Simulation summary

In3Al2GaSe6, sheet / revPBE+D3(BJ) (remark: doubtful) / ionization energy 6.0 eV
Zn₆SSe₅ (space group Cm), (0 1 0)-oriented surface, 6.0 Å thick layer / GGA-PBE / ionization energy 5.8 eV
Mg₃P₂ (space group P3̄m1), (112̄0)-oriented surface, 12.4 Å thick layer / LAK / ionization energy 4.6 eV
pseudobrookite MgTi₂O₅, (0 0 1)-oriented surface, 5.1 Å thick layer / vdW-DF2 / ionization energy 6.1 eV